Computed values

Q: What does LDA give for CuLi2AsS4 in I-42m (remark: without LO-TO splitting)?
A: The top zone-centre optical mode is 445 1/cm.